| Formula | Space group | System | Functional | Remark | Result |
|---|---|---|---|---|---|
| Ru substituting for Al at the (211) twin boundary in θ-CuAl2 | - | 1.36 solute atoms per nm² | LAK + Landauer transport | the same calculation in r2SCAN missed its lab check on pure metals' clean boundaries; may include another fault beside the boundary; may not be converged | segregation-induced change in GB specific resistance 0.157 fΩ m²; resistance–area product (RA) 1.11 fΩ m²; mean electron reflectivity 50.7 %; G/A (Landauer) 0.4592 ×10¹⁵ S/m² |
| bare β-Si3N4(0001) | - | C atom (in C8H12Pt; bonded to 3 C) of reacted Pt(MeCp)Me3 (split into C9H15Pt (on N and Si) and H (on N)), coverage 0.67 per nm² | PBEsol ΔSCF on r²SCAN+rVV10 geometries | not checked against measurements; the surface is metastable, as it has a lower form; other products may be lower; less sure, as electrons probably drifted into a level that the hole pulls down | core-level C 1s binding-energy shift (relative to C bonded to 3 C and Pt in gaseous Pt(MeCp)Me3) 0.05 eV |
| otherwise H-covered Si(110) | - | reaction BCl3(g) → BCl2* + Cl* (dissociative adsorption) at two top atoms that face each other across a trough (bare Si and bare Si), 1.25 nm² cell | r²SCAN+rVV10 | not checked against measurements | reaction energy relative to the separated reactants -2.32 eV |
| aqueous oxidation of the Si-Sb bond of SiH2(OH)-SbH2 (a cluster model of antimony-doped silicon) by H2SO5 | - | +3 explicit H2O, [preassociated etchant] = 1 M, one-step oxidation | ωB97M-V/C-PCM//B3LYP-D4 | this method missed its lab check; the change with temperature is unreliable; a lower path may exist | log10 of the pseudo-first-order Eyring rate constant per bond in s⁻¹ at 80 °C and 1 mol/L preassociated etchant 2.1; log10 of the pseudo-first-order Eyring rate constant per bond in s⁻¹ at 130 °C and 1 mol/L preassociated etchant 2.3 |
| amorphous indium zinc oxide with an atomic In:Zn ratio of 1:3 | - | O atom (bonded to 1 In and 3 Zn; 3.67 Å from the defect) at interstitial H (charge +1; as a hydroxyl; nearest metals Zn at 2.4 Å, Zn at 2.4 Å, Zn at 2.5 Å, Zn at 2.5 Å and In at 3.0 Å) | HSE06 on r²SCAN geometries | such values missed their lab check; a learned potential made the glass; includes a lasting rearrangement of the glass | NQCC C_Q for ¹⁷O -1.42 MHz |
| α-cristobalite SiO2(101) surface with 4.9 single silanol groups/nm² | - | reaction O-SiCl3* + N2H4 → O-SiCl2(NHNH2)* + HCl (co-reactant's ligand exchange; following O-H* + SiCl4 → O-SiCl3* + HCl; the grafted Si is bonded to one O of the surface), cell area 1.63 nm² | r²SCAN+rVV10 | - | μ_after − μ_before for the surface in this step (per cell, outward component, without any gaseous product) 0.21 e Å |
| monoclinic zirconium oxide | #14 | chlorine on the oxygen site (Cl_{O}), O site with 3 Zr ligands, mean bond length 2.09 Å, net spin moment 0 μB when the charge is +1 and 1 μB when it is 0 | HISS | this method missed its lab check | E(+/0) - E_VBM 5.59 eV; E_CBM - E(+/0) 0.54 eV |
| reaction Si3H8* + F* → SiH3SiH2SiH2* + HF* on Si-terminated C54-TiSi2(111) precovered with 13.2 F per nm² | - | supercell area of 1.36 nm² | rev-vdW-DF2 | the layer has a lower arrangement that the search missed; the barrier may be too high, as the path starts above the reactants' lowest state; the surface itself rearranges; the layer rearranges into a lower form than its reference; the search may have missed a lower arrangement of the layer; may include a further rebuilding of the surface; the layer is metastable | Si–H distance in the transition state, breaking bond 1.93 angstrom; forming H-F bond distance at the TS 1.11 angstrom; TS imaginary mode frequency with a frozen slab (absolute value) 521 cm^-1; Bader charge on the adsorbate in the transition state (net) -0.29 e; zero-point energy correction to the forward activation energy -0.12 eV |
| the reaction SiCl3CH3* → CH3* + SiCl3* on Ni/Si-terminated NiSi(010) (axes b < a < c) | - | - | r²SCAN+rVV10//rev-vdW-DF2 | not checked against measurements | ΔEr (each adsorbed species calculated separately) -1.12 eV |
| hydroxylated MgO(111) at a bridging-OH coverage of 13.1 per nm² | - | band of the O-H stretch of hydrogen-bonded OH bonded to three Mg (3 modes per cell) at the reacting site after the step O-H* + HfCl4 → O-HfCl3* + HCl, 0.9 nm² surface cell | DFT (PBEsol) | such values missed their lab check in r2SCAN+rVV10; the product may have lower forms | harmonic band position averaged over modes with intensities as weights 3550 cm^-1 |
| [Co(C5H7O2)2(H2O)2] in water | - | octahedral, quartet, ligand bound by 4 carbonyl O; ligand, in any protonation state: acetylacetonate | ωB97M-V/SMD//B3LYP-D4 with no outer waters | - | lowest Wiberg bond order from Co to the ligand's carbonyl O 0.19; highest Wiberg bond order from Co to the ligand's carbonyl O 0.20; min. Co–O(aqua) Wiberg bond order (WBO) 0.12; greatest Co–Ow Wiberg index among the water ligands 0.13 |
| single Zr_Ti substitution 0.2 Å below the (100) surface of TiN | - | - | rev-vdW-DF2 | - | Δz of Zr from the topmost clean-surface atoms (positive outward) 0.00 angstrom; Zr displacement from the ideal lattice site 0.18 angstrom; Zr–N NN distance 2.12 angstrom; Zr–Ti NN distance 3.06 angstrom; Bader charge on Zr 2.03 e; maximum displacement of the host atoms 0.08 angstrom |